| compound | symmetry | case | experimental value | method | remark | electron affinity [eV] |
|---|---|---|---|---|---|---|
| Na3Sr2CaSb2Bi | Amm2 | (010) surface, 7.0 Å film | - | HISS | - | 2.41 |
| SrTe2(100) surface | I4/mcm, tetragonal | d_slab = 3.5 Å | - | WC | - | 3.73 |
| Ga6Te2Se3S | Cm, monoclinic | ultrathin sheet, 1L | - | r²SCAN+D3(BJ) | doubtful | 3.59 |
| Mo4S5Se2Te | - | neutral point defect Te_{Se} (site 2 of 2) in a sheet, calculated in a cell of 36 atoms | - | r²SCAN+rVV10 | doubtful | 3.79 |
| Tl2PtCl4Br2(101) surface | I4/mmm, tetragonal | d_slab = 17.1 Å | - | HISS | - | 4.71 |
| barium zincate(010) surface | Pna2_1, orthorhombic | d_slab = 3.7 Å | - | PBEsol+D3(BJ) | - | 0.34 |
| Mg2Cd3Se2Te3(100) surface | I-4m2, tetragonal | d_slab = 4.5 Å | - | r²SCAN+D4 | - | 3.60 |
| MgHgS2 | Cm | (010) surface, 7.6 Å film | - | GGA-PBEsol | - | 4.28 |
| dittmarite-type KH2MnPO5(100) surface | - | d_slab = 5.7 Å | - | HSE | not the ground state | 1.51 |
| gamma-tellurium dioxide(100) surface | P2_12_12_1, orthorhombic | d_slab = 10.7 Å | - | r²SCAN+D4 | - | 3.64 |
| SrInClBr2(010) surface | P2_1/m, monoclinic | d_slab = 7.1 Å | - | r²SCAN | - | 1.85 |
| MgPbS2 | R-3m | (11-20) surface, 3.9 Å film | - | DFT-LDA | - | 2.98 |
| GaAl4P2As3(100) surface | I-4m2, tetragonal | d_slab = 7.9 Å | - | HSE | - | 4.05 |
| SnF3(001) surface | Fm-3m, cubic | d_slab = 8.7 Å | - | HSEsol | - | 3.83 |
| MgCd2Se3(10-10) surface | P-3m1, trigonal | d_slab = 10.3 Å | - | MS0 | doubtful: this method may have relaxed the cell to another structure than the given one | 4.06 |
| Ge2STe | Pmc2_1, orthorhombic | ultrathin sheet, 2-layer | - | rSCAN | doubtful | 3.52 |
| Sb2S3 | P21/c | sheet, 2 layers | - | HISS | - | 3.63 |
| copper indium sulfide(100) surface | Pnma, orthorhombic | d_slab = 12.8 Å | CuInS2 (chalcopyrite, I-42d): electron affinity = 4.04 eV | r²SCAN | - | 4.81 |
| LaCN2F | Cmcm | (100) surface, 5.8 Å film | - | optPBE-vdW | - | 2.14 |
| Ga2Al3As3Sb2(100) surface | I-4m2, tetragonal | d_slab = 8.3 Å | - | r²SCAN | - | 4.04 |
| HfTi2Se6 | P-31m, trigonal | ultrathin sheet, 2-layer | - | HSEsol | doubtful: this k-mesh is coarse for a metal | 5.28 |
| CdZn2SSe2(100) surface | I-4m2, tetragonal | d_slab = 8.0 Å | - | GGA-PBEsol | - | 4.03 |
| InGa4PSb4(11-20) surface | R3m, rhombohedral | d_slab = 6.4 Å | - | BLYP | - | 4.03 |
| SrAg2S2(0001) surface | P-3m1, trigonal | d_slab = 13.8 Å | - | HISS+SOC | - | 3.02 |